Simulation summary

## HfPuSr2O6 (C2/m)
r²SCAN results
effective hole mass m_h along the reciprocal axis a*: 3.7 m₀
effective mass of holes in the c direction: 20 m₀
effective mass of holes in the b direction: 22 m₀

## GdHS (P-6m2)
r²SCAN results
average spin moment m_s per Gd site including the moments it induces: 7 μ_B

## Na4Ni7(PO4)6 (Cm)
r²SCAN+U results
stiffness coefficient c46: -2.3 GPa

## NdPd2As2 (I4/mmm)
r²SCAN results
volume per atom: 19.1 Å³/atom

## cubic rhenium(VI) oxide
r²SCAN results
average net Bader charge per Re atom: 2.98 e
average net Bader charge per O atom: -0.99 e

## InZn2Ni (Cmcm)
r²SCAN results
calculated E_gap: 0.00 eV

## NbTaO5 (Cc)
r²SCAN with spin–orbit coupling results
E_g (r2SCAN+SOC): 3.31 eV

## PdNi3TiZr2As4 (Pm)
r²SCAN results
4d orbital population per Zr atom (occupied states): 3.2
occupied Zr 4d band centre relative to E_F: -3.00 eV
3d orbital population per Ti atom (occupied states): 2.9
occupied Ti 3d band centre relative to E_F: -2.25 eV
3d orbital population per Ni atom (occupied states): 8.9
occupied Ni 3d band centre relative to E_F: -2.20 eV

## Pd13S3 (Fd-3m)
r²SCAN results
ε″ (interband, 3 eV): 14
ε″ (interband, 5 eV): 5.7

## V7Te12 (C2/m)
r²SCAN+rVV10 results
d ln M/d ln V: 0.83
bulk modulus of elasticity: 40.1 GPa

## PdFrPo (C2/m)
r²SCAN+rVV10 results
absorption cross section per unit volume of a small sphere in water from 400 to 700 nm: 9.3 μm²/μm³
absorption cross section per unit volume of a small sphere in water from 700 to 1350 nm: 13 μm²/μm³

## V4C3As (P63/mmc)
r²SCAN results
reflectance at 450 nm: 49 %
reflectance at 550 nm: 55 %
reflectance at 633 nm: 60 %
reflectance at 650 nm: 61 %

## CrSbTe3 (Pnma)
r²SCAN+rVV10 results
effective mass of electrons along the crystallographic c axis: 1.1 m₀
electron effective mass along b: 1.1 m₀
effective mass of electrons along the crystallographic a axis: 2.2 m₀

## NbNaKF6 (C2/c)
r²SCAN results
volume per atom: 17.2 Å³/atom

## Al3Mo4Ti2C3 (C2/c)
r²SCAN results
Drude plasma frequency: 3.10 eV
rms band velocity at the Fermi level: 3.40 ×10⁵ m/s
λ × ρ_0: 18.3 ×10⁻¹⁶ Ω m²
ħω_p,min: 2.07 eV
maximum plasma energy ħω_p: 3.64 eV
resistivity–mean free path product along the best axis: 14.1 ×10⁻¹⁶ Ω m²

## Co4Fe3Ti (Pmmm)
r²SCAN results
E_form: -0.24 eV/atom